r²SCAN+rVV10 run on KPt2Se3 (space group R-3m) finished: gap slope with pressure = -74.2 meV/GPa, calculated gap slope with log volume = 2.27 eV, calculated least direct gap slope with log volume = 2.27 eV, hydrostatic bulk modulus = 30.6 GPa
r²SCAN+U run on Ca3CoAl4O10 (space group Pca21) finished: gap slope with pressure = 18.8 meV/GPa, calculated gap slope with log volume = -1.88 eV, calculated least direct gap slope with log volume = -1.88 eV, log moment slope with log volume = 0.00, hydrostatic bulk modulus = 100 GPa
r2SCAN run on orthorhombic GaMg2PN4 (space group Pmn2_1) finished: gap slope with pressure = 43.5 meV/GPa, calculated gap slope with log volume = -7.44 eV, calculated least direct gap slope with log volume = -7.44 eV, hydrostatic bulk modulus = 171 GPa
r²SCAN+U run on orthorhombic Fe6OF11 (space group Amm2) finished: gap slope with pressure = -8.4 meV/GPa, calculated gap slope with log volume = 0.96 eV, log moment slope with log volume = 0.08, hydrostatic bulk modulus = 114 GPa
r2SCAN run on tetragonal Fe8Ba6S15 (space group I4/m) finished: gap slope with pressure = -2.8 meV/GPa, calculated gap slope with log volume = 0.13 eV, calculated least direct gap slope with log volume = 0.02 eV, log moment slope with log volume = 0.13, hydrostatic bulk modulus = 46.1 GPa
r²SCAN+rVV10 run on monoclinic YKGeS4 (space group P2_1) finished: gap slope with pressure = -56.8 meV/GPa, calculated gap slope with log volume = 1.60 eV, calculated least direct gap slope with log volume = 0.26 eV, hydrostatic bulk modulus = 28.1 GPa
r²SCAN+U run on monoclinic CoY2GeO6 (space group P2_1/c) finished: gap slope with pressure = -6.0 meV/GPa, calculated gap slope with log volume = 1.14 eV, calculated least direct gap slope with log volume = 1.01 eV, log moment slope with log volume = 0.00, hydrostatic bulk modulus = 189 GPa
r²SCAN+rVV10 run on Rb2GeS3 (space group C2/m) finished: gap slope with pressure = -2.2 meV/GPa, calculated gap slope with log volume = 0.04 eV, calculated least direct gap slope with log volume = -0.35 eV, hydrostatic bulk modulus = 19.6 GPa
r²SCAN+rVV10 run on triclinic C2H5KN3O4PS (space group P-1) finished: gap slope with pressure = -77.2 meV/GPa, calculated gap slope with log volume = 1.37 eV, calculated least direct gap slope with log volume = 1.44 eV, hydrostatic bulk modulus = 17.7 GPa
r2SCAN run on triclinic Rb2SiP4O13 (space group P-1) finished: gap slope with pressure = 141 meV/GPa, calculated gap slope with log volume = -4.27 eV, calculated least direct gap slope with log volume = -4.21 eV, hydrostatic bulk modulus = 30.2 GPa
r²SCAN+rVV10 run on monoclinic C5H4O2N2 (space group P2_1/m) finished: gap slope with pressure = -63.2 meV/GPa, calculated gap slope with log volume = 1.01 eV, calculated least direct gap slope with log volume = 1.09 eV, hydrostatic bulk modulus = 15.9 GPa
r²SCAN+rVV10 run on triclinic NaC3H2O3N3·H2O (space group P-1) finished: gap slope with pressure = -43.6 meV/GPa, calculated gap slope with log volume = 1.01 eV, calculated least direct gap slope with log volume = 0.62 eV, hydrostatic bulk modulus = 23.2 GPa
r²SCAN+rVV10 run on orthorhombic Cu2CsCl3 (space group Cmcm) finished: gap slope with pressure = 23.1 meV/GPa, calculated gap slope with log volume = -0.36 eV, calculated least direct gap slope with log volume = -0.36 eV, hydrostatic bulk modulus = 15.6 GPa
r²SCAN+rVV10 run on triclinic C16H18N4Na2O12V2 (space group P-1) finished: gap slope with pressure = -76.9 meV/GPa, calculated gap slope with log volume = 1.25 eV, calculated least direct gap slope with log volume = 1.25 eV, hydrostatic bulk modulus = 16.2 GPa
r2SCAN run on rhombohedral RhHoSr3O6 (space group R-3c) (remark: 4f levels left out) finished: gap slope with pressure = 14.9 meV/GPa, calculated gap slope with log volume = -1.77 eV, calculated least direct gap slope with log volume = -2.05 eV, hydrostatic bulk modulus = 118 GPa
r²SCAN+U run on monoclinic Nb2MnCa2O8 (space group C2/c) finished: gap slope with pressure = -43.8 meV/GPa, calculated gap slope with log volume = 4.99 eV, calculated least direct gap slope with log volume = 5.08 eV, log moment slope with log volume = 0.12, hydrostatic bulk modulus = 114 GPa
r2SCAN run on HfCrRuAl (space group F-43m) finished: gap slope with pressure = 8.5 meV/GPa, calculated gap slope with log volume = -1.43 eV, calculated least direct gap slope with log volume = -1.61 eV, log moment slope with log volume = 0.85, hydrostatic bulk modulus = 169 GPa
r²SCAN+U run on RbVO(PO4) (space group P212121) finished: gap slope with pressure = 7.5 meV/GPa, calculated gap slope with log volume = -0.28 eV, calculated least direct gap slope with log volume = -0.30 eV, log moment slope with log volume = 0.07, hydrostatic bulk modulus = 37.5 GPa
r2SCAN run on santarosaite (copper(II) metaborate) finished: gap slope with pressure = 0.2 meV/GPa, calculated gap slope with log volume = -0.04 eV, calculated least direct gap slope with log volume = -0.11 eV, log moment slope with log volume = 0.01, hydrostatic bulk modulus = 189 GPa
r²SCAN+rVV10 run on C26H24MnN6O2S2 (space group P-1) finished: gap slope with pressure = -91.0 meV/GPa, calculated gap slope with log volume = 1.26 eV, calculated least direct gap slope with log volume = 1.22 eV, log moment slope with log volume = 0.00, hydrostatic bulk modulus = 13.8 GPa
r²SCAN+rVV10 run on Ba3Ga2Se6 (space group C2/c) finished: gap slope with pressure = -39.8 meV/GPa, calculated gap slope with log volume = 1.30 eV, calculated least direct gap slope with log volume = 1.30 eV, hydrostatic bulk modulus = 32.8 GPa
r²SCAN+rVV10 run on monoclinic AuO (space group C2/m) finished: gap slope with pressure = -12.1 meV/GPa, calculated gap slope with log volume = 0.48 eV, calculated least direct gap slope with log volume = 0.37 eV, hydrostatic bulk modulus = 39.5 GPa
r²SCAN+rVV10 run on triclinic C6H6AgClN4O4 (space group P-1) finished: gap slope with pressure = -189 meV/GPa, calculated gap slope with log volume = 2.76 eV, hydrostatic bulk modulus = 14.6 GPa
r2SCAN run on alpha-barium aluminum pentafluoride finished: gap slope with pressure = 156 meV/GPa, calculated gap slope with log volume = -6.65 eV, calculated least direct gap slope with log volume = -6.65 eV, hydrostatic bulk modulus = 42.6 GPa
r2SCAN run on Y3Mg2VS8 (space group R-3m) finished: gap slope with pressure = -20.1 meV/GPa, calculated gap slope with log volume = 1.38 eV, calculated least direct gap slope with log volume = 1.02 eV, log moment slope with log volume = 0.21, hydrostatic bulk modulus = 68.6 GPa
r2SCAN run on monoclinic Ta3YO9 (space group P2_1/m) finished: gap slope with pressure = 25.4 meV/GPa, calculated gap slope with log volume = -3.78 eV, calculated least direct gap slope with log volume = -2.19 eV, hydrostatic bulk modulus = 149 GPa
r2SCAN run on trigonal NaKSO4 (space group P3m1) finished: gap slope with pressure = 138 meV/GPa, calculated gap slope with log volume = -5.58 eV, calculated least direct gap slope with log volume = -5.09 eV, hydrostatic bulk modulus = 40.3 GPa
r²SCAN+U run on monoclinic MnNiP2O7 (space group C2) finished: gap slope with pressure = 16.2 meV/GPa, calculated gap slope with log volume = -2.19 eV, calculated least direct gap slope with log volume = -2.28 eV, log moment slope with log volume = 0.04, hydrostatic bulk modulus = 135 GPa
r²SCAN+rVV10 run on BaCuInSe3 (space group Cmcm) finished: gap slope with pressure = 46.9 meV/GPa, calculated gap slope with log volume = -2.42 eV, calculated least direct gap slope with log volume = -2.42 eV, hydrostatic bulk modulus = 51.5 GPa
r2SCAN run on AgH2As3O9 (space group P-1) finished: gap slope with pressure = -21.1 meV/GPa, calculated gap slope with log volume = 0.86 eV, calculated least direct gap slope with log volume = 0.97 eV, hydrostatic bulk modulus = 40.6 GPa
r²SCAN+rVV10 run on monoclinic thallous thiocarbonate (space group C2/c) finished: gap slope with pressure = -245 meV/GPa, calculated gap slope with log volume = 4.53 eV, calculated least direct gap slope with log volume = 1.87 eV, hydrostatic bulk modulus = 18.5 GPa
r2SCAN run on ScMnAsO (space group P4/nmm) finished: gap slope with pressure = 0.8 meV/GPa, calculated gap slope with log volume = -0.07 eV, calculated least direct gap slope with log volume = 0.18 eV, log moment slope with log volume = 0.50, hydrostatic bulk modulus = 83.7 GPa